Computed values

Ta (Im-3m), randomly placed Al atoms on Ta sites, 12.0 per 100 lattice sites by DFT-PBEsol => mass per unit volume 15.6 g/cm3, volume change relative to the perfect crystal with the same number of lattice sites (uncertainty at least 0.5 percentage points) -1.2 %
elementary step MoF<sub>6</sub>* + Al* → MoF<sub>5</sub>* + AlF* on Mo(110) by rev-vdW-DF2 (remark: the barrier may be too low, as DFT didn't follow the whole path) => molybdenum-fluorine distance in the activated complex (bond being broken) 2.11 Å, d(F–Al) at the transition state for the incipient bond 2.42 Å, abs(ν<sub>imag</sub>) at the TS, rigid slab 103 1/cm, Q<sub>ads</sub>^TS (Bader, net) -0.76 e, ZPE difference between transition state and initial state -0.02 eV
the reaction CH3NH2* → CH2NH2* + H* on Al/Co-terminated CoAl(110) by rev-vdW-DF2 (remark: not checked against measurements) => ΔE<sub>rxn</sub> (species adsorbed separately) -0.20 eV
a-InGaZnO (In:Ga:Zn = 3:1:1), In atom (bonded to 5 O and 1 H; to 6 O without the defect; 2.06 Å from the defect) at an O vacancy holding one H (charge +1; as H on metal; the missing O was bonded to 3 In and 1 Ga; nearest metals Ga at 1.7 Å, In at 2.3 Å, In at 2.6 Å, In at 2.7 Å and In at 3.3 Å) by LAK on r2SCAN geometries (remark: such values missed their lab check, which had only other elements; a learned potential made the glass) => ¹¹⁵In NMR quadrupolar coupling parameter C_Q -142 MHz
gas-phase ligand-exchange reaction MoI4 + AlCl3 → MoClI3 + AlCl2I by ωB97M-V//ωB97X-D3(BJ) (remark: not checked against measurements) => reaction enthalpy ΔH<sub>r</sub> (298 K) 17.0 kJ mol⁻¹, Δ<sub>r</sub>G(100 °C, 1 bar) 7.1 kJ mol⁻¹, Δ<sub>r</sub>G(200 °C, 1 bar) 4.3 kJ mol⁻¹, Δ<sub>r</sub>G(300 °C, 1 bar) 1.6 kJ mol⁻¹, Δ<sub>r</sub>G(400 °C, 1 bar) -1.2 kJ mol⁻¹
clean Ru(0001), reaction [C2H3O2]* + Hf(MeCp)2Me(OMe) → Me* + [C2H3O2]Hf(MeCp)2(OMe)* (Hf(MeCp)2Me(OMe) = methoxo(methyl)bis(methylcyclopentadienyl)hafnium) at a full inhibitor layer of acetic acid (bound by AcOH → C2H3O2* + ½ H2; 7.6 per nm²), less one molecule per cell,, 1.57 nm² cell by r2SCAN+rVV10 (remark: an unconfirmed saddle) => Hf–O distance between the reacting atoms in the transition state 2.22 Å, Hf–C distance between the reacting atoms in the transition state 2.71 Å, C–Ru distance between the reacting atoms in the transition state 3.07 Å
a-SiO<sub>2</sub> (4.1 OH/nm²), reaction [C6H4N3]* + Mo(CO)6 → [C6H4N3]Mo(CO)5* + CO at a full inhibitor layer of benzotriazole (bound by benzotriazole + OH* → C6H4N3* + H2O; 2.1 per nm²), 1.45 nm² cell, gas at 10 Pa by transition-state theory on r2SCAN+rVV10 (remark: not checked against measurements; an unconfirmed saddle; one patch of a glass that a learned potential made; the slab has a lower form; with estimated vibrations) => log₁₀ of the Arrhenius prefactor for the surface reaction starting from the adsorbed state, in s⁻¹, at 250 °C 12.3, log k (base 10, k in s⁻¹) for the surface reaction from the adsorbed state at 250 °C -2.4
gaseous HCO, name: formyl radical by ωB97X-D3(BJ) => C-O internuclear distance 1.172 Å, C-H internuclear distance 1.124 Å, angle H-C-O 124 deg
amorphous InGaZnO<sub>4</sub> generated with a cooling rate of 3 K/ps, O atom (neighbours Ga at 1.88 Å (which has 4 O), Ga at 2.00 Å (5 O), In at 2.18 Å (5 O), In at 2.28 Å (5 O); 2.24 Å from the defect) at an O vacancy (charge 0; the missing O was bonded to 3 In; nearest metals In at 1.7 Å, In at 2.1 Å, In at 2.4 Å, Ga at 2.9 Å and Ga at 3.5 Å) by DFT-r2SCAN (remark: such values missed their lab check; a learned potential made the glass) => nuclear quadrupole coupling constant C_Q of ¹⁷O -2.69 MHz, electric field gradient asymmetry parameter 0.34
WO<sub>3</sub> (tungsten(VI) oxide) (P2<sub>1</sub>/c), Ge<sub>W</sub> by DD-RSH-CAM => shortest Ge–O separation, defect charge +3 1.69 Å, off-center distance of the Ge dopant, charge state +3 0.90 Å, shortest Ge–O separation, defect charge +2 1.72 Å, off-center distance of the Ge dopant, charge state +2 0.72 Å, shortest Ge–O separation, defect charge -1 1.83 Å, off-center distance of the Ge dopant, charge state -1 0.28 Å
isolated neutral Sb–Bi diatomic system, lowest electronic state found, relative to the separate atoms by scalar-relativistic ωB97M-V (remark: not checked against measurements) => energy relative to the separated atoms at R = 0.4 Å 9090.8 eV, energy relative to the separated atoms at R = 0.45 Å 6398.9 eV, energy relative to the separated atoms at R = 0.5 Å 4663.8 eV, energy relative to the separated atoms at R = 0.6 Å 2637.0 eV, energy relative to the separated atoms at R = 0.7 Å 1540.8 eV, energy relative to the separated atoms at R = 0.8 Å 940.3 eV
rutile TiO2 with 1 Si for Ti in 16 formula units, stress-free, space group Fmmm, the ideal rutile cell's axes a ≤ b, single domain at 0 K and fixed strain by r2SCAN+rVV10 with PBEsol's Born charges and ε∞ (remark: this method missed its lab check; functionals disagree on whether it's polar; undoped rutile TiO2 comes out much too soft) => mean static relative permittivity 225, static dielectric tensor component ε<sub>aa</sub> 148, static κ along the b axis 148, static relative permittivity along the c axis 379